Computed values

HISS gives Si on Hf's site next to a vacancy of O in monoclinic HfO2 (P21/c) (on the O site with 3 Hf neighbours at a mean 2.08 Å, net spin 1 μB at charge -1 and 0 μB at charge -2) a mass-weighted displacement ΔQ between the charge states (-1/-2) of 2.45 amu^½ Å and a largest displacement of an atom between the charge states (-1/-2) of 0.13 Å.

DFT-HSE06 gives a substitutional niobium impurity at the gallium site (Nb(Ga)) in zinc blende GaP (total magnetization (μB): 2 for q = 0, 1 for q = -1) (remark: the spin is unsure) a mass-weighted displacement ΔQ between the charge states (0/-1) of 0.97 amu^½ Å and a largest displacement of an atom between the charge states (0/-1) of 0.04 Å.

HISS gives a substitutional copper impurity at the aluminum site (Cu(Al)) in α-Al2O3 (total magnetization (μB): 1 for q = +1, 2 for q = 0) a mass-weighted displacement ΔQ between the charge states (+1/0) of 1.13 amu^½ Å and a largest displacement of an atom between the charge states (+1/0) of 0.09 Å.

DFT-r2SCAN gives a substitutional silicon impurity at the hafnium site (Si(Hf)) in ordered Hf0.5Zr0.5O2 (No. 7) (total magnetization (μB): 0 for q = 0, 1 for q = -1, metastable minimum for q = -1) (remark: it has rearranged away from the named sites) a mass-weighted displacement ΔQ between the charge states (0/-1) of 2.16 amu^½ Å and a largest displacement of an atom between the charge states (0/-1) of 0.21 Å.

DFT-HSE06 predicts that Be on Si's site next to Mg on Si's site in 4H-SiC (P63mc) (on the hexagonal site of Si and the hexagonal site of Si, net spin 1 μB at charge -1 and 0 μB at charge -2, in a metastable form at charge -2) (remark: the spin is unsure) has a mass-weighted displacement ΔQ between the charge states (-1/-2) of 0.83 amu^½ Å and a largest displacement of an atom between the charge states (-1/-2) of 0.08 Å.

DD-r2SCAN predicts that Pt on Si's site next to interstitial F in diamond cubic Si (Fd-3m) (net spin 0 μB at charge +1 and 1 μB at charge 0, in a metastable form at charge +1) has a mass-weighted displacement ΔQ between the charge states (+1/0) of 1.57 amu^½ Å and a largest displacement of an atom between the charge states (+1/0) of 0.09 Å.

DFT-HSE06 predicts that a substitutional mercury impurity at the indium site (Hg(In)) in bixbyite In2O3 (No. 206) (In sublattice position coordinated by 6 O atoms, mean separation 2.19 Å, total spin magnetization 0 μB (charge state +1), 1 μB (charge state 0)) has a mass-weighted displacement ΔQ between the charge states (+1/0) of 2.10 amu^½ Å and a largest displacement of an atom between the charge states (+1/0) of 0.18 Å.

DFT-r2SCAN predicts that Si on B's site in h-BN (P63/mmc) (net spin 0 μB at charge +1 and 1 μB at charge 0) has a mass-weighted displacement ΔQ between the charge states (+1/0) of 5.65 amu^½ Å and a largest displacement of an atom between the charge states (+1/0) of 0.84 Å.

DFT-r2SCAN predicts that S on N's site next to Sn on Ga's site in wurtzite GaN (P63mc) (net spin 0 μB at charge +2 and 1 μB at charge +1, in a metastable form at charge +2) (remark: the pair isn't bound at some charges) has a mass-weighted displacement ΔQ between the charge states (+2/+1) of 3.07 amu^½ Å and a largest displacement of an atom between the charge states (+2/+1) of 0.24 Å.

DFT-HSE06 predicts that interstitial O near the interface of amorphous Al2O3 on amorphous In3GaZn2O8 (7.3 Å into the amorphous In3GaZn2O8 from interface 2, bonded to 1 In + 1 O + 1 Zn at charge +2, bonded to 2 In + 2 Zn at charge -2) (remark: one site in one model; a metastable level; not converged with the cell's size; this method missed its lab check; includes rebonding) has a mass-weighted displacement ΔQ between the charge states (+2/+1) of 5.7 amu^½ Å.

HISS gives Rh on In's site in zinc-blende InP (F-43m) (net spin 1 μB at charge +1 and 2 μB at charge 0) (remark: the spin is unsure) a mass-weighted displacement ΔQ between the charge states (+1/0) of 2.52 amu^½ Å and a largest displacement of an atom between the charge states (+1/0) of 0.13 Å.

DFT-HSE06 gives H interstitial near the SiO2–Ge(001) interface (7.2 Å into the Ge from interface 2, bonded to 2 Ge at charge +1, bonded to 1 Ge at charge -1) (remark: one site in one model; a metastable level; this method missed its lab check; includes rebonding) a mass-weighted displacement ΔQ between the charge states (0/-1) of 9.4 amu^½ Å.